First-principles data

Magnesium-site scandium adjacent to an oxygen vacancy defect (Sc_{Mg}–Vac_{O}) in MgO (charge 0, spin 1/2, about C2v symmetry, nucleus: Mg with 5 O at 2.07 to 2.13 Å, 2.94 Å from the atom with the most spin, mean of 2 alike) was studied in PBEsol on HSE06 geometries, where its CQ(²⁵Mg) equals -0.82 MHz and its Voronoi atomic spin population ρ equals 0.015 electrons. the silicon nitride wet-etch step in which aqueous F⁻ with NH₄⁺ breaks the Si-N bond of the model cluster Si(OH)₃-NH₂ (3 further explicit waters, etchant at 1 mol/L, its parts already together, a second alternative to the lowest path found, associative path) was studied in LC-ωPBE-D3(BJ)/SMD//B3LYP-D4 (remark: this method missed its lab check; ωB97M-V's Si-N barriers are far below those from measured etch rates), where its ΔG‡ at 25 °C (maximum rise in G from the reactants or any prior minimum) equals 44.5 kJ/mol. Within HSE06 on r2SCAN geometries, an O atom (bonded to 1 Ga and 2 Zn; 3.42 Å from the defect) at an O vacancy with one H 2.8 Å away (charge -1; as H on metal; the missing O was bonded to 1 Ga and 2 Zn; the metals nearest to the vacant site are Zn at 1.5 Å, Ga at 1.6 Å, Zn at 1.9 Å, Zn at 3.2 Å and Zn at 3.5 Å) in amorphous GaZnO_x (Ga/Zn = 1/5) (remark: such values missed their lab check; a learned potential made the glass; metals trap two of the electrons, and in HSE06 such forms are almost never as stable as charge +1) is found to have a nuclear quadrupole coupling constant C_Q of ¹⁷O of 4.31 MHz. HCOOH* → COOH* + H* on Ru(0001) at a MeCp precoverage of 1.9 nm⁻² (1.59 nm² cell) was studied in rev-vdW-DF2 (remark: this method missed its lab check on clean surfaces' barriers), where its activation energy from the adsorbed reactant equals 0.22 eV and its reverse Ea relative to isolated adsorbed products equals 1.20 eV. Within r²SCAN, a Zn atom (bonded to 4 O at 1.90 to 2.17 Å) in amorphous GaZnO_x (Ga/Zn = 1/2) (defect-free, quenched sample 5) (remark: such values missed their lab check; a learned potential made the glass) is found to have a ⁶⁷Zn quadrupole coupling constant (C_Q) of -28.2 MHz and a η (EFG) of 0.51. the aqueous reaction H2O2 + H4O4Si2 (SMILES O[Si]1(O)O[SiH2]O1) → Si(OH)2(OOH)(OSiH2OH) (undissociated molecules at 1 mol/L in pure water, no explicit solvent) was studied in PBE0-D3(BJ)/SMD//B3LYP-D4 (remark: checked against only a few measurements), where its G(products) − G(reactants) at 25 °C equals -53.8 kJ/mol. Cu on B's site in cubic BAs (F-43m) (in its lowest form at each charge) was studied in HSE06 (remark: not checked against measurements), where its algebraically smallest eigenvalue of Pij, the elastic dipole tensor, in the -1 charge state with EF at the valence-band edge (positive if the crystal expands) equals 5.0 eV, its P2 (principal elastic dipole components ordered P1 ≤ P2 ≤ P3, positive = expansive), q = -1, EF = E_VBM equals 13.1 eV and its elastic dipole tensor, max. principal value (q = -1, EF at VBM, > 0 for expansion) equals 13.1 eV. Within PBEsol on r2SCAN geometries, cobalt-site gallium (Ga_{Co}) in CoSi₂ (Fm3̄m, No. 225) (rich limits set by the pure elements or spontaneous vacancies, ignoring other compounds) (remark: not checked against measurements) is found to have a dissolution energy of Ga from bulk Ga (Co-rich) of 2.33 eV and a dissolution energy of Ga from bulk Ga (Si-rich) of 0.60 eV.